{"compound": "Ra2SrHf2O7", "space_group": "I4/mmm, No. 139", "method": "r2SCAN meta-GGA", "calculated energy band gap [eV]": 4.16}